Formula, Space group, Functional, Result
trigonal Cl6CrRbSr, P-31c, r2SCAN+U+rVV10, depth of the opposite-spin VBM below the overall VBM 0.20 eV; spin splitting between the conduction band edges 1.33 eV
rhombohedral AlCrO6V2, R3, r2SCAN+U, μ_0M_s 0.12 T
monoclinic Br5CoKPb, C2/c, r2SCAN+U+rVV10, average volume per atom 34.7 Å^3/atom
orthorhombic AuBrSe, Pnma, r2SCAN+rVV10, rigidity modulus 12.5 GPa; Young's modulus of elasticity 33.0 GPa; Poisson's ratio σ 0.32; density 7.62 g/cc; modulus of hydrostatic compression 29.9 GPa; universal elastic anisotropy (A_U) 0.39
hexagonal C2GeInTa4, P-6m2, r²SCAN, Ge quadrupolar coupling magnitude 53.3 MHz; Ge NQR frequency ν_NQR (highest line) 8.89 MHz; zz component of the C electric-field-gradient tensor in its principal axis system 0.02 ×10²¹ V/m²
rhombohedral AgAsS2, R-3, r²SCAN, average Bader charge of Ag 0.47 e; average Bader charge of As 0.82 e; average Bader charge of S -0.65 e
monoclinic AuCrSrTe3, P2_1/m, r2SCAN+rVV10, mean Sr Bader volume 19.7 Å³; mean Au Bader volume 22.4 Å³; mean Cr Bader volume 12.7 Å³; mean Te Bader volume 36.2 Å³
tetragonal Au3Ba2IrSn4, P-4m2, r²SCAN, density 9.95 g/cc